TASK predicts that near-interface Sn_Si in the SiO2/Si3N4 system (mixed N/O coordination (1 N, 3 O), 1.2 Å inside a-SiO2 from interface 2) (remark: one site in one model; the same calculation in HSE06 missed its lab check) has a defect level (0/-1) above E_V of a-Si3N4 of 2.01 eV and a defect level (-1/-2) above E_V of a-Si3N4 of 2.51 eV.
DFT (r2SCAN) predicts that H_i near the a-Al2O3/a-Si3N4 interface (1.1 Å deep in the amorphous Si3N4 measured from interface #2, number of bonds: 1 to O for charge +1 e, 1 to Al and 1 to Si for charge -1 e) (remark: one site in one model; a metastable level in HSE06; the same calculation in HSE06 missed its lab check) has a defect level (0/-1) above E_V of a-Si3N4 of 0.59 eV.